Computed values

Calculations on initially bare Ru(0001), after adsorbing 11.9 Br per nm² (0.76 nm² cell) with r2SCAN+rVV10 (remark: a rebuilt layer, which a real surface needn't reach; this method missed its lab check on level shifts) yield a surface work function of 6.09 eV and a change in work function from the unmodified surface of 1.01 eV.
With rev-vdW-DF2, we obtain for SiCl-covered Rh(211) (1.07 nm² cell) a work function at a coverage of 0.9 per nm² of 5.32 eV, a q_Bader per adsorbate (average, 0.9 nm⁻²) of 0.56 e, a work function at a coverage of 2.8 per nm² of 5.54 eV, a q_Bader per adsorbate (average, 2.8 nm⁻²) of 0.56 e, a work function at a coverage of 3.7 per nm² of 5.52 eV and a q_Bader per adsorbate (average, 3.7 nm⁻²) of 0.61 e.
With r2SCAN+rVV10, we obtain for Al grown pseudomorphically on Ag(111) (2 monolayers) a surface work function of 4.13 eV, a shortest bond from the contact layer to a substrate Ag atom of 2.75 Å, a first-layer Bader charge per atom of 0.40 e and an absolute Hirshfeld spin moment per atom of the top layer of 0.00 μB.
With r2SCAN+rVV10, we obtain for Au grown pseudomorphically on Hf(0001) (1 monolayer) (remark: the slab's magnetism may be an artefact) a surface work function of 3.60 eV, a shortest bond from the contact layer to a substrate Hf atom of 2.80 Å, an absolute Hirshfeld spin moment per atom of the top layer of 0.00 μB and an Ed − EF of the surface layer of -4.65 eV.